DFT results

We ran r²SCAN+D3(BJ) on 2H-WSe2 (P63/mmc) (+1% uniaxial strain along [11-20], other dimensions held) and found that its theoretical smallest direct gap is 1.548 eV. Measurements on unstrained WSe2 (2H, P63/mmc) find a smallest direct gap of 1.78 eV (single crystal, 117 K, A exciton series limit, n = 2 to 5, thickness above 200 nm, exciton absorption series).

We ran mBJ on GeInS₃ (C2/m, No. 12) ((001) plane strained biaxially by -1%) and found that its theoretical smallest direct gap is 1.685 eV.